Calculated properties

| compound | symmetry | case | functional | distance from the Zn atom to its nearest neighbour, Te (charge 0) [Å] | displacement of the Zn atom from the lattice site (charge 0) [Å] |
|---|---|---|---|---|---|
| magnesium cadmium telluride (Mg3CdTe4) | P-43m, cubic | substitutional Zn on the Mg site, an ordered alloy | hybrid DFT (HSE06) | 2.68 | 0.00 |